- Zr2CoCu [No. 6]: GGA-PBE density of states within about 0.2 eV of the Fermi level 0.888 states/eV per atom, mean Fermi velocity 2.307 10⁵ m/s
- ZnSnO2 [No. 99]: r2SCAN+D3(BJ) hole mass (harmonic mean over directions) 1.846 m_e